[r2SCAN+D3(BJ)] tetragonal ZnHfN₂ [I4̄2d]: ΔH_f = -1.11 eV per atom
[r2SCAN] tetragonal ZnCd₂HgS₄ [P4̄2m]: ΔH_f = -0.71 eV per atom
[HSE06] monoclinic CdHg₃SSe₃ [Pm]: ΔH_f = -0.39 eV per atom
[LDA] La2PdCuGe2 [P-6m2] (remark: doubtful: it includes the strain energy of another functional's geometry): ΔH_f = -0.77 eV per atom
[PBEsol] BaAgCuSi [R3m]: ΔH_f = -0.22 eV per atom
[AM05] FeCo4Mn [P3m1] (remark: doubtful: it includes the strain energy of another functional's geometry): ΔH_f = 0.14 eV per atom
[HSE06] trigonal InB₂P₂Sb [P3m1]: ΔH_f = 0.19 eV per atom
[MACE-MPA-0 (machine-learned potential)] hexagonal HgGaSe [P6̄m2]: ΔH_f = -0.36 eV per atom